Calculated properties

chlorine-terminated m-HfO2(-111) with a Cl surface density of 9.2 nm⁻², ligand transfer Cl* + Zn(CH3)2 → CH3* + ZnCl(CH3), which hands CH3 to a top Hf atom (originally bonded to 4 O and 3 Cl), 1.31 nm² surface cell by r2SCAN+rVV10 (remark: includes the strain of a crowded layer) => atomic charge of the reacting Hf atom at the transition state from Bader analysis 2.56 e, atomic charge of the reacting Cl atom at the transition state from Bader analysis -0.66 e, atomic charge of the reacting Zn atom at the transition state from Bader analysis 0.98 e, atomic charge of the reacting C atom at the transition state from Bader analysis -0.53 e